polar orthorhombic (Pca21) ZrO2 with Y on 6.25% of the cation sites and V on 6.25% of the cation sites, stress-free, one quasi-random Zr28Y2V2O64 cell, single domain, axis 1 the long one and 3 along the polarization as counted from fluorite by DFT-LDA (remark: not checked against measurements; uncertain, as one strain is very soft) => piezoelectric coefficient d31 -1.3 pm/V, piezoelectric coefficient d32 -4.5 pm/V, piezoelectric coefficient d15 4.6 pm/V, piezoelectric coefficient d24 12.9 pm/V